Computed values

Bi7SbO12 (space group P1, triclinic) by PBEsol -> directionally averaged hole effective mass (harmonic mean) 0.996 mₑ, polycrystalline shear modulus in the Voigt-Reuss-Hill approximation 24.09 GPa, isotropic Young's modulus in the Voigt–Reuss–Hill (VRH) scheme 55.77 GPa, max. Γ phonon freq. (computed cell) 611.7 cm^-1, mixing energy relative to Bi2O3 and Sb2O3 in the Pccn structure -1.99 meV/atom, ν (Hill average) 0.158
LaScInN3 (space group P2/m, monoclinic) by PBEsol (remark: without LO-TO splitting) -> highest Γ-point phonon frequency 586 cm^-1
IrNiCu2 (space group Pmm2, orthorhombic) by PBEsol -> incompressibility 224 GPa
Sb2Se3 (space group C2/m) by r²SCAN+D3(BJ) -> max. Γ phonon freq. (computed cell) 211.8 cm^-1
Cd4ZnSeTe4 (space group I-4m2, tetragonal), -2.25% biaxial strain in the (001) plane by vdW-DF3-opt1 -> calculated smallest direct gap 0.411 eV
BaSn2O3 (space group C2/c, monoclinic) by PBEsol (remark: without LO-TO splitting) -> highest Γ-point phonon frequency 597 cm^-1
La5C (space group R-3m) by PET-OMAD-S (machine-learned potential) -> cell volume per atom 30.5 Å3/atom
Sr4Sn2Si3Ge (space group Cm) by PBEsol -> E_form -0.54 eV/atom
CoNiAs (space group P-62m, hexagonal) by SCAN -> N(E) within ~0.4 eV of EF 0.790 states/eV per atom
W2MoS6 (space group Cm, monoclinic), +2.4% biaxial strain in the (001) plane by r²SCAN+D3(BJ) -> strain energy 8.995 meV/atom, average in-plane normal stress (+ tensile, − compressive) 3.147 GPa
CoPd3 (space group P4/mmm, tetragonal), -1% biaxial strain in the (001) plane by PBEsol (remark: doubtful) -> average electron speed at the Fermi level 3.678 10⁵ m/s
C3IN (space group P2_1/m, monoclinic) by HSE06+D3 -> cell volume per atom 23.1 Å3/atom
L21 MnRh2Al by PBEsol+DMFT -> largest long-lived d-shell local moment in the paramagnetic state 3.882 μ_B, maximum equal-time d-shell moment 4.002 μ_B
Ta2NbGa2 (space group P4/mbm, tetragonal) by PET-OMAD-S (machine-learned potential) -> lowest Γ-point phonon frequency excluding acoustic modes (imaginary reported as negative) 74.64 cm^-1
HgPbCl6 (space group R-3, rhombohedral) by optB88-vdW -> polycrystalline shear modulus in the Voigt-Reuss-Hill approximation 9.44 GPa, isotropic Young's modulus in the Voigt–Reuss–Hill (VRH) scheme 25.52 GPa, C11 40.86 GPa, C12 22.87 GPa, C13 21.86 GPa
CsLaS2 (space group R-3m), on the lattice of CsErS2 by PBEsol+U -> calculated band gap 1.93 eV
InGa3As2Sb2 (space group R3m) by PET-MAD-S 1.6 (machine-learned potential) -> E_form -0.31 eV/atom
Y3ZnIn2 (space group P4/mmm, tetragonal) by r²SCAN+SOC -> cell volume per atom 25.1 Å3/atom
KLuRuH6 (space group F-43m) by PBEsol -> polycrystalline shear modulus in the Voigt-Reuss-Hill approximation 32.15 GPa, isotropic Young's modulus in the Voigt–Reuss–Hill (VRH) scheme 82.83 GPa, C11 126.5 GPa, C12 34.41 GPa, C44 25.19 GPa
In2BiO2 (space group Fmmm, orthorhombic) by r2SCAN -> cell volume per atom 19.1 Å3/atom
InGa2AlSb4 (space group P-42m, tetragonal) by r2SCAN -> cell volume per atom 30.5 Å3/atom
ZnCd3SSe2Te (space group Cm, monoclinic), +3% uniaxial strain along [010] by HSE03 -> cell volume per atom 28.3 Å3/atom
PtPbAsO6 (space group P312) by MACE-MPA-0 (machine-learned potential) -> E_form -1.14 eV/atom
CsNaCd2Sb2 (space group P-3m1, trigonal) by vdW-DF3-opt2 -> E_form -0.38 eV/atom